First-principles data

We ran r2SCAN+rVV10 on the reaction BuCCH → C6H9* + H* (by C-H scission, with the H going to the surface's N; BuCCH = 1-hexyne) on bare TiN(100) (1.16 nm² cell) and found that its length of the new H-N bond in the product is 1.04 Å.